{"compound": "tetragonal ZrFePt₆", "space_group": "P4/mmm", "method": "r2SCAN", "largest spin moment within a sphere [μB]": 3.66}
{"compound": "URhSi", "space_group": "Pnma", "method": "r2SCAN", "electrons per atom (filled shells, U 6d)": 2.8, "band centre from the Fermi level (filled shells, U 6d) [eV]": -2.92, "electrons per atom (filled shells, U 5f)": 2.9, "band centre from the Fermi level (filled shells, U 5f) [eV]": -0.64, "electrons per atom (filled shells, Rh 4d)": 8.2, "band centre from the Fermi level (filled shells, Rh 4d) [eV]": -3.23}
{"compound": "Ba4Mo3O10", "space_group": "C2/m", "method": "r²SCAN+U", "remark": "metallic, and in good metals electrons carry most of the heat", "bulk over shear modulus": 2.01, "longitudinal sound speed [km/s]": 6.01, "transverse sound speed [km/s]": 3.28, "mean sound speed [km/s]": 3.66, "Debye temperature [K]": 447, "minimum lattice thermal conductivity [W/(m K)]": 1.2}
{"compound": "monoclinic WSe₂", "space_group": "C2/m", "method": "HSE06", "theoretical band gap [eV]": 0.00, "experiment": "WSe2 (layer-type, P63/mmc): band gap = 1.2 eV"}